According to harmonic transition-state theory on r2SCAN+rVV10//rev-vdW-DF2, the reaction N2O* → NO* + N* on Ir(111) precovered with 1.9 hfac per nm² (1.61 nm² cell, hfac: hexafluoroacetylacetonate) (remark: the same calculation in rev-vdW-DF2 missed its lab check on clean surfaces' barriers; the barrier may be far too high, as the top wasn't joined to the reactant; no saddle, as the path falls straight to the products) has a log10 k_f(200 °C) in s⁻¹ of 8.4, a log10 k_f(300 °C) in s⁻¹ of 9.3, a log10 k_f(400 °C) in s⁻¹ of 9.9, a log10 k_b (s⁻¹ per site, unit coverages) at 300 °C of -1.3 and a log₁₀ of the reaction probability per gas-surface collision at 300 °C, without blocking by the layer of -1.1. At the harmonic transition-state theory on rev-vdW-DF2 level, the dissociation of adsorbed N₂O into adsorbed NO and N on PF₃-precovered Ru(0001) (2.9 PF₃ per nm²) (cell cross-section 1.02 nm^2) (remark: this method missed its lab check on clean surfaces' barriers) shows a log10 k_f(200 °C) in s⁻¹ of 12.0, a log10 k_f(300 °C) in s⁻¹ of 12.2, a log10 k_f(400 °C) in s⁻¹ of 12.3, a log10 k_b (s⁻¹ per site, unit coverages) at 300 °C of -6.7 and a log₁₀ of the reaction probability per gas-surface collision at 300 °C, without blocking by the layer of 0.0. According to harmonic transition-state theory on rev-vdW-DF2, H–O bond cleavage in adsorbed OH on Rh(100), leaving H* and O* (remark: this method missed its lab check on barriers) has a log10 k_f(200 °C) in s⁻¹ of 5.6, a log10 k_f(300 °C) in s⁻¹ of 6.9, a log10 k_f(400 °C) in s⁻¹ of 7.8 and a log10 k_b (s⁻¹ per site, unit coverages) at 300 °C of 5.7. At the harmonic transition-state theory on r2SCAN+rVV10//rev-vdW-DF2 level, the reaction Mo(PhEt)2* → Mo(PhEt)* + PhEt* on Mo(321) precovered with 5.4 CO per nm² (1.67 nm² cell, PhEt: ethylbenzene) (remark: the same calculation in rev-vdW-DF2 missed its lab check on clean surfaces' barriers; an adsorbate's ring lies on the surface, and has nearly left its metal; may be too fast, as any rise to the separated fragments isn't counted) shows a log10 k_f(200 °C) in s⁻¹ of 7.1, a log10 k_f(300 °C) in s⁻¹ of 8.1 and a log10 k_f(400 °C) in s⁻¹ of 8.8.